compound	system	method	remark	transition-state energy (relative to the separated reactants) [eV]
hydroxylated m-ZrO2(-111) with 4.5 × 10¹⁴ bridging OH/cm²	reaction O-H* + MoCp2H2 → O-MoH2(C5H5)* + CpH (MoCp2H2 = bis(cyclopentadienyl)dihydridomolybdenum), 1.33 nm² cell	rev-vdW-DF2//r2SCAN+rVV10	r2SCAN+rVV10 missed its lab check on barriers	0.70